Computed values

α-cristobalite SiO2(101) with 4.9 single silanols per nm², band of the bend of OH bonded to Si (mixed with the Si-O stretch of OH bonded to Si; motion of the slab's own bonds; the higher in wavenumber of 2 such; one mode per cell) at the reacting site after the step O-HfCl3* + H2O2 → O-HfCl2(OOH)* + HCl (earlier: HfCl4 binds at O-H and loses Cl as HCl), 1.6 nm² cell by GGA-PBEsol (remark: such values missed their lab check in r2SCAN+rVV10; the product may have lower forms) → band position (harmonic approximation) 982 cm⁻¹
clean (0001) surface of ruthenium, band of the symmetric Ru-Si stretch of Si bonded to two C and three Ru (mixed with the motion of the slab's own bonds; one mode per cell) at the reacting site after the step SiMe3* → SiMe2* + Me* (earlier: SiMe3(NMe2) dissociates at its bond to NMe2), 1.0 nm² surface cell by GGA-PBEsol (remark: such values missed their lab check in r2SCAN+rVV10; the product may have lower forms) → band position (harmonic approximation) 332 cm⁻¹
(2×1)-reconstructed Si(100) surface with each dimer capped by one NH₂ and one H and all NH₂ on the same side of the row, band of the symmetric Si-N stretch of NH bonded to two Si (mixed with the rock of CH3 bonded to Si; Si-C stretch of CH3 bonded to Si; one mode per cell) at the reacting site after the step N-H* + SiMe3(NMe2) → N-SiMe3* + HNMe2, 1.2 nm² surface cell by r2SCAN+rVV10 (remark: the product may have lower forms) → band position (harmonic approximation) 668 cm⁻¹
clean 2×1-reconstructed Ge(001) surface, band of the wag of PH2 bonded to Ge (one mode per cell) at the reacting site after the step PH3(g) → PH2* + H* (at the two atoms of one dimer (bare Ge and bare Ge)), 2.6 nm² surface cell by r2SCAN+rVV10 (remark: the product may have lower forms) → band position (harmonic approximation) 636 cm⁻¹, vibrational wavenumber in the harmonic approximation with hydrogen exchanged for deuterium 472 cm⁻¹
β-Si₃N₄(0001) surface terminated with 6.0 NH₂ and 6.0 NH per nm², band of the N-H stretch of weakly hydrogen-bonded NH bonded to two Si (3 modes per cell) at the reacting site before the step N-H* + HfI4 → N-HfI3* + HI, 1.5 nm² surface cell by r2SCAN+rVV10 (remark: such values missed their lab check in r2SCAN+rVV10) → harmonic band position averaged over modes with intensities as weights 3394 cm⁻¹, vibrational wavenumber in the harmonic approximation with hydrogen exchanged for deuterium 2479 cm⁻¹
GaN (gallium nitride), pair made of a nitrogen vacancy defect and substitutional phosphorus on the nitrogen site (v_N–P_N), charge -1, Cs symmetry, local vibrational mode: the highest of 3, mainly a stretch of Ga-P, in a phonon gap by RPBE at r2SCAN's lattice (remark: its lab check passed, but had no case like this) → harmonic wavenumber ν̃ 448 cm⁻¹
C-type scandium oxide, pair made of substitutional nitrogen on the oxygen site and substitutional magnesium on the scandium site (N_O–Mg_Sc), charge 0, C1 symmetry, local vibrational mode: the only one by RPBE at r2SCAN's lattice (remark: its lab check passed, but had no case like this) → harmonic wavenumber ν̃ 754 cm⁻¹
fluorite calcium fluoride, pair made of interstitial hydrogen and a calcium vacancy defect (Hᵢ–v_Ca), charge -1, C2v symmetry, local vibrational mode: the 4th highest of 4, mostly of atoms other than the defect's H by r2SCAN meta-GGA → harmonic wavenumber ν̃ 624 cm⁻¹
amorphous InGaZnO₄ surface with 6.9 OH groups per nm², band of the O-H stretch of OH bonded to two Zn (one mode per cell) at the reacting site before the step O-H* + Si(OEt)4 → O-Si(OEt)3* + EtOH, 1.2 nm² surface cell by r2SCAN+rVV10 (remark: such values missed their lab check in r2SCAN+rVV10; one small patch, and a learned potential made the glass) → band position (harmonic approximation) 3807 cm⁻¹, ν_anh (Morse estimate) 3618 cm⁻¹, vibrational wavenumber in the harmonic approximation with hydrogen exchanged for deuterium 2772 cm⁻¹
hydroxylated α-Al₂O₃(0001) surface with 15.3 bridging OH groups per nm², band of the Al-O stretch of OH bonded to two Al and Hf (one mode per cell) at the reacting site before the step O-HfCl3* + H2O → O-HfCl2(OH)* + HCl (earlier: HfCl4 binds at O-H and loses Cl as HCl), 1.4 nm² surface cell by GGA-PBEsol (remark: such values missed their lab check in r2SCAN+rVV10; less sure, as it couples to atoms that were held) → band position (harmonic approximation) 612 cm⁻¹
hydroxylated monoclinic HfO2(-111), with 2.3 terminal OH and 2.3 bridging OH per nm², band of the C-C stretch of CH bonded to two C and Ru (mixed with the bend of CH bonded to two C and Ru; the higher in wavenumber of 2 such; 2 modes per cell) at the reacting site after the step O-H* + RuCp2 → O-Ru(C5H5)* + CpH, 1.3 nm² cell by rev-vdW-DF2 (remark: such values missed their lab check in r2SCAN+rVV10; the product may have lower forms) → harmonic band position averaged over modes with intensities as weights 1343 cm⁻¹
clean (110) surface of molybdenum, band of the antisymmetric C-H stretch of CH3 bonded to Si (2 modes per cell) at the reacting site before the step Cl* + SiMe3* → SiMe3Cl (earlier: SiMe3Cl dissociates at its bond to Cl), 1.1 nm² surface cell by r2SCAN+rVV10 (remark: such values missed their lab check in r2SCAN+rVV10) → harmonic band position averaged over modes with intensities as weights 3084 cm⁻¹, ν_anh (Morse estimate) 2955 cm⁻¹, vibrational wavenumber in the harmonic approximation with hydrogen exchanged for deuterium 2280 cm⁻¹